With derived from the RPA on a second structure type (on r2SCAN's orbitals), we obtain for cubic LaPtSb in F-43m (type: ZrBeSi) an absolute energy difference with respect to the ZrBeSi-type polymorph in the random-phase approximation of 35 meV/atom. With derived from the RPA on a second structure type (on r2SCAN's orbitals), we obtain for ZrNH in P-62m an absolute energy difference with respect to the ZrBeSi-type polymorph in the random-phase approximation of 112 meV/atom.